DFT results

W (Im-3m), (001) top surface, current in that plane and perpendicular to [100], single crystal with fully diffuse surfaces
functional: r2SCAN + a Boltzmann size-effect model
resistivity at 295 K for a film thickness of 5 nm: 15.5 μΩ·cm
resistivity at 295 K for a film thickness of 10 nm: 10.7 μΩ·cm
resistivity at 295 K for a film thickness of 20 nm: 7.85 μΩ·cm

PtIn2 (Fm-3m), averaged over orientations, single crystal with fully diffuse surfaces
functional: RPBE + a Boltzmann size-effect model
remark: not checked against measurements; its bulk resistivity comes from a calculation that missed its lab check
resistivity at 295 K for a film thickness of 5 nm: 16.1 μΩ·cm
resistivity at 295 K for a film thickness of 10 nm: 11.7 μΩ·cm
resistivity at 295 K for a film thickness of 20 nm: 9.32 μΩ·cm
resistivity at 295 K for a film thickness of 50 nm: 7.85 μΩ·cm